{"compound": "α-cristobalite SiO₂(101) surface with 2.4 OSi(CH3)3 and 2.4 OH groups per nm²", "system": "C atom (in C4H12N2Sn, which has no bond to the surface; bonded to 3 H and N; one of 4 alike) of reacted Sn(NMe2)4 (split into C4H12N2Sn (with no bond to the surface), C2H6N (on Si) and C3H9N (with CH3 from the slab, with no bond to the surface)), coverage 0.61 × 10¹⁴ cm⁻²", "method": "r²SCAN on r²SCAN+rVV10 geometries", "remark": "one of several forms of this termination; other products may be lower", "Bader charge on C in the ground state [e]": 0.37, "Bader charge of C with the core hole (hole charge included) [e]": -0.70, "ΔN_Bader of the adsorbate (core-hole state minus ground state, overestimates charge transfer)": 0.08, "max–min spread in initial-state C 1s chemical shifts among like atoms [eV]": 0.11}
{"compound": "HfO₂(1̄11) (monoclinic, clean surface)", "system": "C atom (bonded to 3 H and In; C-In 2.16 Å) of intact adsorbed InMe3, coverage 0.76 × 10¹⁴ cm⁻²", "method": "r²SCAN on r²SCAN+rVV10 geometries", "Bader charge on C in the ground state [e]": -0.38, "Bader charge of C with the core hole (hole charge included) [e]": -1.19, "ΔN_Bader of the adsorbate (core-hole state minus ground state, overestimates charge transfer)": 0.12}
{"compound": "pristine Mo(110)", "system": "C atom (in C5H5; bonded to H and 2 C, and to Mo of the surface) of the adsorbed product of the step RuCp2 → Ru(C5H5)* + C5H5*, coverage 0.89 × 10¹⁴ cm⁻²", "method": "r²SCAN on r²SCAN+rVV10 geometries", "remark": "the product may have lower forms", "Bader charge on C in the ground state [e]": -0.23, "Bader charge of C with the core hole (hole charge included) [e]": -1.27, "ΔN_Bader of the adsorbate (core-hole state minus ground state, overestimates charge transfer)": 0.88}
{"compound": "bare Ru(0001)", "system": "C atom (in C6H5S; bonded to H and 2 C) of reacted PhSH (split into C6H5S (on Ru) and H (on Ru)), coverage 0.99 per nm²", "method": "r²SCAN on r²SCAN+rVV10 geometries", "remark": "other products may be lower", "Bader charge on C in the ground state [e]": -0.13, "Bader charge of C with the core hole (hole charge included) [e]": -1.20, "ΔN_Bader of the adsorbate (core-hole state minus ground state, overestimates charge transfer)": 0.87}
{"compound": "non-crystalline Si₃N₄ functionalized with NH₂ at 4.3 groups/nm² and NH at 4.3 groups/nm²", "system": "C atom (in CO2; bonded to 2 O, and to N of the surface) of reacted CO2 (turned into CH2NO2 (with NH2 from the slab, on Si)), coverage 0.86 × 10¹⁴ cm⁻²", "method": "r²SCAN on r²SCAN+rVV10 geometries", "remark": "one small patch, and a learned potential made the glass; the surface is metastable, as it has a lower form; other products may be lower", "Bader charge on C in the ground state [e]": 2.17}
{"compound": "bare Si(100), with buckled dimers (p(2×2))", "system": "C atom (in C4H10N; bonded to 2 H, N and C; one of 2 alike) of reacted SiH3(NEt2) (split into SiH3 (on Si) and C4H10N (on Si)), coverage 0.85 per nm²", "method": "r²SCAN on r²SCAN+rVV10 geometries", "remark": "other products may be lower", "Bader charge on C in the ground state [e]": 0.48, "Bader charge of C with the core hole (hole charge included) [e]": -0.73, "ΔN_Bader of the adsorbate (core-hole state minus ground state, overestimates charge transfer)": 0.14}
{"compound": "bare TiN(100)", "system": "C atom (bonded to H and 2 C) of intact adsorbed acetylacetone (enol), coverage 0.86 per nm²", "method": "r²SCAN on r²SCAN+rVV10 geometries", "Bader charge on C in the ground state [e]": -0.07, "Bader charge of C with the core hole (hole charge included) [e]": -1.27, "ΔN_Bader of the adsorbate (core-hole state minus ground state, overestimates charge transfer)": 0.60}
{"compound": "bare alpha-Al₂O₃ (0001)", "system": "C atom (in C3H9OSi; bonded to 3 H and Si; one of 2 alike) of reacted SiMe3(OMe) (split into C3H9OSi (on Al and O) and CH3 (on Al)), coverage 0.73 × 10¹⁴ cm⁻²", "method": "r²SCAN on r²SCAN+rVV10 geometries", "remark": "other products may be lower", "Bader charge on C in the ground state [e]": -0.79, "Bader charge of C with the core hole (hole charge included) [e]": -1.43, "ΔN_Bader of the adsorbate (core-hole state minus ground state, overestimates charge transfer)": 0.10, "max–min spread in initial-state C 1s chemical shifts among like atoms [eV]": 0.06}
{"compound": "pristine W(110)", "system": "C atom (in C4H10Ga; bonded to 3 H and C; C-C 1.52 Å) of reacted GaEt3 (split into C4H10Ga (on W) and C2H5 (on W)), coverage 0.88 × 10¹⁴ cm⁻²", "method": "r²SCAN on r²SCAN+rVV10 geometries", "remark": "other products may be lower", "Bader charge on C in the ground state [e]": -0.01, "Bader charge of C with the core hole (hole charge included) [e]": -1.08, "ΔN_Bader of the adsorbate (core-hole state minus ground state, overestimates charge transfer)": 0.59}
{"compound": "pristine Cu(111)", "system": "C atom (bonded to 3 H and C) of intact adsorbed BuOH, coverage 1.14 × 10¹⁴ cm⁻²", "method": "r²SCAN on r²SCAN+rVV10 geometries", "Bader charge on C in the ground state [e]": 0.05}
{"compound": "bare C54-TiSi2(001)", "system": "C atom (bonded to H and 2 C, and to Ti of the surface; one of 4 alike) of intact adsorbed CoCp2, coverage 0.64 per nm²", "method": "r²SCAN on r²SCAN+rVV10 geometries", "remark": "the thin slab distorts; the surface is metastable, as it has a lower form; partly dissociated, with a bond stretched by over 18%", "Bader charge on C in the ground state [e]": -0.13, "Bader charge of C with the core hole (hole charge included) [e]": -1.27, "ΔN_Bader of the adsorbate (core-hole state minus ground state, overestimates charge transfer)": 0.74, "max–min spread in initial-state C 1s chemical shifts among like atoms [eV]": 0.13}
{"compound": "bare NiAl(110)", "system": "C atom (bonded to 3 H and N; one of 4 alike) of intact adsorbed SiMe2(NMe2)2, coverage 1.08 per nm²", "method": "r²SCAN on r²SCAN+rVV10 geometries", "Bader charge on C in the ground state [e]": 0.27, "max–min spread in initial-state C 1s chemical shifts among like atoms [eV]": 0.11}
{"compound": "monoclinic zirconia", "system": "carbon–fluorine complex (C_O–F_O), charge -1, on the O site with 4 Zr at 2.15 to 2.27 Å and the O site with 3 Zr at 2.05 to 2.16 Å, atom: C with 4 Zr at 2.12 to 2.16 Å, 1 F at 2.61 Å and 2 O at 2.70 to 2.74 Å, part of the defect", "method": "r²SCAN", "ground-state Bader charge of C [e]": -1.80}